Simulation summary

We ran r2SCAN meta-GGA on a vacancy of Se next to a vacancy of Se in zinc-blende ZnSe (F-43m) (charge +2) (remark: such values missed their lab check, which had only other elements) and found that its Zn 2p E_B(defective) − E_B(pristine) in the initial-state picture for an atom 0.9 Å from the defect centre is 0.68 eV, its Se 3d E_B(defective) − E_B(pristine) in the initial-state picture for an atom 2.7 Å from the defect centre is 0.48 eV, its Zn 2p E_B(defective) − E_B(pristine) in the initial-state picture for an atom 2.8 Å from the defect centre is 0.56 eV, its Se 3d E_B(defective) − E_B(pristine) in the initial-state picture for an atom 2.8 Å from the defect centre is 0.39 eV, its Zn 2p E_B(defective) − E_B(pristine) in the initial-state picture for an atom 3.8 Å from the defect centre is 1.08 eV and its Se 3d E_B(defective) − E_B(pristine) in the initial-state picture for an atom 3.8 Å from the defect centre is 0.66 eV.
When a Cl-on-S substitution adjacent to H at an interstitial site in sphalerite (ZnS) (defect charge of 0) is calculated with r2SCAN meta-GGA (remark: such values missed their lab check, which had only other elements), the ΔE_B(Zn 2p) relative to the perfect crystal (initial state, mean of 2 atoms 1.9 Å from the defect centre) is -0.20 eV, the ΔE_B(Zn 2p) relative to the perfect crystal (initial state, mean of 2 atoms 3.1 Å from the defect centre) is 0.17 eV, the ΔE_B(S 2p) relative to the perfect crystal (initial state, mean of 4 atoms 3.5 Å from the defect centre) is -0.14 eV, the ΔE_B(Zn 2p) relative to the perfect crystal (initial state, mean of 2 atoms 3.9 Å from the defect centre) is -0.11 eV, the ΔE_B(S 2p) relative to the perfect crystal (initial state, mean of 3 atoms 4.4 Å from the defect centre) is 0.04 eV and the S 2p E_B(defective) − E_B(pristine) in the initial-state picture for an atom 4.7 Å from the defect centre is -0.03 eV.